Computed values

1. clean GaSb(110), neutral Si atom on Ga's site, 1.58 nm² cell: HSE06-D3(BJ)//r2SCAN+rVV10 (remark: r2SCAN+rVV10 missed its lab check; its electronic state is in doubt) E_seg (layer 6 → top layer), negative if favorable -0.89 eV, 6th-to-2nd-layer segregation energy, negative when segregation is favoured -0.45 eV, E_seg(6→3), negative = favourable -0.30 eV, E_seg(6→4), negative = favourable -0.23 eV
2. Si(110)-Cl surface, neutral Bi atom on Si's site, slab model with a 1.25 nm² lateral cell: rev-vdW-DF2//r2SCAN+rVV10 (remark: r2SCAN+rVV10 missed its lab check; includes the strain of a crowded layer) E_seg (layer 6 → top layer), negative if favorable -0.32 eV, 6th-to-2nd-layer segregation energy, negative when segregation is favoured -0.12 eV, E_seg(6→3), negative = favourable -0.03 eV, E_seg(6→4), negative = favourable -0.06 eV, segregation energy from the sixth atomic layer to the top atomic layer, with that site's Cl released to the gas as ½ Cl2 (negative if favourable) -0.26 eV
3. clean AlAs(110), neutral B atom on Al's site, 1.36 nm² cell: RPBE//r2SCAN+rVV10 (remark: r2SCAN+rVV10 missed its lab check) E_seg (layer 6 → top layer), negative if favorable -0.26 eV, 6th-to-2nd-layer segregation energy, negative when segregation is favoured -0.02 eV, E_seg(6→3), negative = favourable -0.07 eV, E_seg(6→4), negative = favourable -0.02 eV
4. clean InSb (110), neutral Sn atom on In's site, slab model with a 1.80 nm² lateral cell: rev-vdW-DF2//r2SCAN+rVV10 (remark: r2SCAN+rVV10 missed its lab check) E_seg (layer 6 → top layer), negative if favorable -0.33 eV, 6th-to-2nd-layer segregation energy, negative when segregation is favoured -0.04 eV, E_seg(6→3), negative = favourable -0.07 eV, E_seg(6→4), negative = favourable -0.01 eV